Computed values

We ran PBE on GaAl<sub>2</sub>N<sub>3</sub> (Cm) and found that its volume is 11.0 Å3/atom.
When ordered Sn<sub>0.5</sub>Ge<sub>0.5</sub>O (P4mm) is calculated with r2SCAN+rVV10, the volume is 15.3 Å3/atom.
We ran MACE-MPA-0 (machine-learned potential) on Al<sub>4</sub>Ga<sub>3</sub>As<sub>7</sub> (R3m) and found that its volume is 23.5 Å3/atom.
When Ta2Nb3N5 (P-6m2) is calculated with PBEsol, the volume is 10.6 Å3/atom.